DFT results

When Ag2InSn (space group P4/mmm) is calculated with r²SCAN, the theoretical electronic band gap is 0.00 eV.
We ran PBE on BaAlGeH (space group P3m1) and found that its theoretical electronic band gap is 0.73 eV.